## rhombohedral Ca2SCl2 (#166)
MACE-MPA-0+D3(BJ) (machine-learned potential) results
frequency of the lowest Γ-point optical mode (negative values denote imaginary frequencies): 88.68 1/cm

## rhombohedral InGa4As2Sb3 (#160)
PET-MAD-S 1.6 (machine-learned potential) results
frequency of the lowest Γ-point optical mode (negative values denote imaginary frequencies): 35.49 1/cm

## tetragonal intermetallic Ti5WMn4 (#123)
r²SCAN results
frequency of the lowest Γ-point optical mode (negative values denote imaginary frequencies): 45.89 1/cm

## monoclinic intermetallic Pt3Pd2Ga (#12)
PBEsol results
frequency of the lowest Γ-point optical mode (negative values denote imaginary frequencies): 50.40 1/cm

## W2Mo2Co (Cm)
PET-OMat-S (machine-learned potential) results
frequency of the lowest Γ-point optical mode (negative values denote imaginary frequencies): 120.8 1/cm

## rhombohedral intermetallic Ru3Ir3Co (#160)
PBEsol results
frequency of the lowest Γ-point optical mode (negative values denote imaginary frequencies): 62.03 1/cm

## orthorhombic ordered InSe0.5S0.5 (#44)
PET-OMAD-S+D3(BJ) (machine-learned potential) results
frequency of the lowest Γ-point optical mode (negative values denote imaginary frequencies): 21.22 1/cm

## tetragonal ordered InP0.2As0.8 (#139)
MACE-MPA-0 (machine-learned potential) results
frequency of the lowest Γ-point optical mode (negative values denote imaginary frequencies): 26.35 1/cm

## hexagonal intermetallic PdNi5 (#189)
PBEsol results
frequency of the lowest Γ-point optical mode (negative values denote imaginary frequencies): 130.7 1/cm

## monoclinic lithium lanthanum niobium oxide LiLa2NbO6 (#14)
PBEsol results
frequency of the lowest Γ-point optical mode (negative values denote imaginary frequencies): 69.00 1/cm

## hexagonal Ti4GaC2Se (#187)
PBEsol results
frequency of the lowest Γ-point optical mode (negative values denote imaginary frequencies): 101.0 1/cm

## monoclinic hafnium zirconium tin sulfide Hf2ZrSnS8 (#12)
PET-MAD-S 1.6+D3(BJ) (machine-learned potential) results
frequency of the lowest Γ-point optical mode (negative values denote imaginary frequencies): 43.74 1/cm